Computed values

Formula	Space group	Case	Functional	Remark	Energy measured from that of the Pmmm ordering with an unlike-pair fraction of 17% [meV per atom]
CoNiPt₂	Pmmm	Pmmm-type order, 50% pairs of dissimilar atoms	WC	doubtful: it includes the strain energy of another functional's geometry	-7.679